- tetragonal GaPo₂Rb (I4/mcm, #140): r2SCAN meta-GGA r2SCAN gap without the coupling 0.70 eV
- Hf3Cu4Sn2 (P-62m): r2SCAN meta-GGA nearest neighbours (Cu–Cu) 2.54 Å, nearest neighbours (Hf–Cu) 2.59 Å, nearest neighbours (Cu–Sn) 2.61 Å